DFT results

| crystal | theory | remark | Eth (thermochemical, 0 K) [eV] |
|---|---|---|---|
| gas-phase dissociative ionization e⁻ + Ni(EtCp)(OH) → Ni(EtCp) + OH⁺ + 2 e⁻ | B2GP-PLYP-D3(BJ)//ωB97X-D3(BJ) | not checked against measurements | 16.49 |